Computed values

[r2SCAN meta-GGA] InGaZnO4 (amorphous, low density, 5.53 g/cm³), O atom (bonded to 2 In, 1 Ga and 1 Zn at 1.87 to 2.41 Å), quenched structure 4, no defects (remark: such values missed their lab check; a learned potential made the glass): quadrupole coupling C_Q of ¹⁷O = -2.35 MHz, field-gradient asymmetry η = 0.41